Simulation summary

According to r²SCAN+rVV10, an O vacancy near the interface of the (001) face of monoclinic HfO₂ on amorphous SiO₂ (2.2 Å into the amorphous SiO2 from interface 1, total charge 0, reaction: among the atoms of Si-Si + a free H atom, a step that breaks Si-Si and Si-O and forms Si-H) (remark: one path at one site in one model; not checked against measurements) has an energy of the final state relative to the neutral site alone and a free H atom of -1.43 eV.